Computed values

compound & space group & system & functional & result \\
\hline
TaNbCo$_{4}$Al$_{6}$ & I4/mmm, tetragonal & +0.5% equibiaxial strain in (100) & DFT (r2SCAN) & N(E) within ~0.4 eV of E$_{F}$ 0.488 states/eV per atom; energy relative to the unstrained structure 0.636 meV per atom; ⟨σ$_{∥}$⟩ (tension positive) 1.589 GPa \\
RbYTe$_{2}$ & P$\bar{3}$m1, trigonal & - & SG4 & lowest zone-centre optic mode frequency (negative when imaginary) 57.13 cm-1; relative permittivity ε$_{r}$ (electronic contribution, averaged over directions) 6.773; zero-frequency electronic refractive index (directional average) 2.602 \\
RbCrF$_{6}$ & R$\bar{3}$, rhombohedral & -1.2% equibiaxial strain in (0001) & DFT (r2SCAN) & perpendicular strain ε$_{⊥}$ along the (0001) normal 0.476 % \\
GaGeSb & R-3m & - & r2SCAN+SOC & N(E) within ~0.2 eV of E$_{F}$ 0.067 states/eV per atom \\